Computed values

Compound; Symmetry; Case; Functional; Shear modulus [GPa]; Young's modulus [GPa]
Nb₃C₂; R-3m, No. 166; -; r2SCAN+rVV10; 145; 366
HgBaS₂; Pmc2₁, No. 26; -; r2SCAN meta-GGA; 18; 48
Cu2CdSiTe2Se2; C2; -; r2SCAN+rVV10; 24; 65
CoSb2O4; P42/mbc; -; r2SCAN meta-GGA; 20; 53
Ag4GeO4; P42/n; -; r2SCAN meta-GGA; 10; 29
Be₃Fe₂B; R-3m, No. 166; -; r2SCAN meta-GGA; 187; 420
Ta₃BiO₉; Pnma, No. 62; -; r2SCAN+rVV10; 104; 259
V₄MgCu₃O₁₄; P1, No. 1; -; r2SCAN+U+rVV10; 30; 79
ordered HgSe₀.₂₅S₀.₇₅; P-43m, No. 215; -; r2SCAN meta-GGA; 14; 38
Au₂PdCa; P4/mmm, No. 123; no spin; r2SCAN meta-GGA; 24.7; 68.5
Nb₃GaNa₆Si₆O₂₄; P1, No. 1; -; r2SCAN meta-GGA; 60; 151
germanium monosulfide (GeS); Cmc2₁, No. 36; -; r2SCAN+rVV10; 16; 40
Zr2Zn3Al; R-3m; -; DFT (PBEsol); 72; 180
zinc-blende GeSi; F-43m; -; r2SCAN+rVV10; 64; 154
Zn₂TiGe; P4/mmm, No. 123; -; r2SCAN meta-GGA; 70; 176
chalcopyrite-type zinc silicon phosphide; -; -; r2SCAN meta-GGA; 60; 148